r²SCAN predicts that the (0001) face of rhombohedral Ge3As2Te6 in R-3m has a surface energy of 0.05 J/m².
r2SCAN+rVV10 gives the (010) surface of LuIn7Se20 in Cm a surface energy of 0.54 J/m².
r²SCAN predicts that the (121) face of orthorhombic SrPt5Si2 in Immm has a surface energy of 1.23 J/m².
r2SCAN+rVV10 gives the (311) surface of Ti2TcIr in Fm-3m a surface energy of 3.60 J/m².
r²SCAN gives the (103) face of tetragonal Zr4PdCd in P4/mmm a surface energy of 1.55 J/m².
r²SCAN predicts that the (11-23) face of rhombohedral LaYO2 in R-3m has a surface energy of 0.82 J/m².
r²SCAN gives the (01-3) face of triclinic Mn3Fe9Rh in P1 a surface energy of 2.38 J/m².
r2SCAN+rVV10 predicts that the (011) face of orthorhombic La3HgO in Imma has a surface energy of 1.14 J/m².
r²SCAN gives the (312) face of tetragonal MnCo2Ga4 in P4/mmm a surface energy of 1.56 J/m².
r²SCAN predicts that the (-111) face of triclinic Ca3Al2O6 (tricalcium aluminate) in P1 has a surface energy of 0.88 J/m².
r2SCAN+rVV10 gives the (010) face of orthorhombic ZnGaSbTe in Pmn21 a surface energy of 0.42 J/m².
r²SCAN predicts that the (20-3) face of monoclinic La2Al7 in C2/m has a surface energy of 0.94 J/m².
r2SCAN+rVV10 gives the (103) face of tetragonal Zr2Nb2Pt in I4/mmm a surface energy of 2.21 J/m².
r²SCAN predicts that the (101) face of tetragonal LiCuAl2Te4 in I-4 has a surface energy of 0.39 J/m².
r²SCAN predicts that the (11-2) face of triclinic Mo2AlGe3 in P1 has a surface energy of 1.68 J/m².
r²SCAN gives the (210) face of cubic Li2AuSn in F-43m a surface energy of 0.84 J/m².